Computed values

At the GGA-PBEsol level, BaNbSb2O8 [P-3m1] shows an electronic density of states near the Fermi level (within about 0.4 eV) of 0.208 states/eV per atom.
At the TPSS level, WAu<sub>3</sub> intermetallic [Pmmn, No. 59] shows an electronic density of states near the Fermi level (within about 0.4 eV) of 0.995 states/eV per atom.
At the r²SCAN+rVV10 level, Mn<sub>4</sub>GaAl<sub>3</sub> intermetallic [Pmmm, No. 47] (ferromagnetic) shows an electronic density of states near the Fermi level (within about 0.4 eV) of 0.510 states/eV per atom, a spin polarization ratio near the Fermi energy of -37.13 % and a largest single-site spin moment (m<sub>max</sub>) of 2.917 μ_B.
At the HSEsol level, Au<sub>6</sub>Sn<sub>5</sub> intermetallic [C2/m, No. 12] shows an electronic density of states near the Fermi level (within about 0.4 eV) of 0.330 states/eV per atom.
According to GGA-PBEsol, γ-brass Au<sub>9</sub>In<sub>4</sub> has an electronic density of states near the Fermi level (within about 0.4 eV) of 0.205 states/eV per atom.
According to TASK, Nb<sub>3</sub>Si<sub>5</sub>C<sub>8</sub> [P3m1, No. 156] (under 2 GPa) has an electronic density of states near the Fermi level (within about 0.4 eV) of 0.302 states/eV per atom.
At the GGA-PBEsol level, MnZn7 [R-3m] shows an electronic density of states near the Fermi level (within about 0.4 eV) of 0.330 states/eV per atom and a largest single-site spin moment (m<sub>max</sub>) of 2.548 μ_B.
At the PBEsol+SOC level, TiAg intermetallic [Fd-3m, No. 227] shows an electronic density of states near the Fermi level (within about 0.4 eV) of 1.384 states/eV per atom, a largest single-site spin moment (m<sub>max</sub>) of 0.918 μ_B and a maximum absolute site-resolved orbital moment m<sub>orb</sub> of 0.018 μ_B.
At the HSE06 level, Zr<sub>2</sub>TiV<sub>6</sub>Mn<sub>3</sub> intermetallic [Immm, No. 71] (uniaxially strained by -1% along [001]) shows an electronic density of states near the Fermi level (within about 0.4 eV) of 0.658 states/eV per atom, an E<sub>strained</sub> − E<sub>unstrained</sub> of 1.293 meV atom⁻¹ and a longitudinal stress in uniaxial tension (+) or compression (−) of -2.950 GPa.
At the r²SCAN+D3(BJ) level, C4H9As7 [P21/m] shows an electronic density of states near the Fermi level (within about 0.4 eV) of 0.098 states/eV per atom.
According to r²SCAN, Sc<sub>2</sub>NiPd intermetallic [P4/mmm, No. 123] has an electronic density of states near the Fermi level (within about 0.4 eV) of 0.654 states/eV per atom.
According to WC, Fe<sub>14</sub>AlPb intermetallic [Cmmm, No. 65] (with the lattice vectors of Fe<sub>14</sub>AlGe) has an electronic density of states near the Fermi level (within about 0.4 eV) of 0.996 states/eV per atom, a spin polarization ratio near the Fermi energy of 8.87 % and a largest single-site spin moment (m<sub>max</sub>) of 2.151 μ_B.
At the BEEF-vdW level, C14 NbCo<sub>2</sub> [P6<sub>3</sub>/mmc, No. 194] shows an electronic density of states near the Fermi level (within about 0.4 eV) of 1.584 states/eV per atom, a spin polarization ratio near the Fermi energy of -12.53 % and a largest single-site spin moment (m<sub>max</sub>) of 1.109 μ_B.
According to vdW-DF-C09, cobalt nickel silicide (CoNiSi) [Pnma, No. 62] (under 15 GPa) has an electronic density of states near the Fermi level (within about 0.4 eV) of 0.733 states/eV per atom.
According to r²SCAN+D3(BJ), C18H12CuS12 [P-1] (-0.75% biaxial strain in the (010) plane) has an electronic density of states near the Fermi level (within about 0.4 eV) of 0.136 states/eV per atom, an E<sub>strained</sub> − E<sub>unstrained</sub> of 0.170 meV atom⁻¹ and an average in-plane stress (tensile positive) of -0.274 GPa.
At the r²SCAN+SOC level, yttrium ruthenium boride (YRu<sub>12</sub>B<sub>6</sub>) [R-3m, No. 166] shows an electronic density of states near the Fermi level (within about 0.4 eV) of 0.686 states/eV per atom.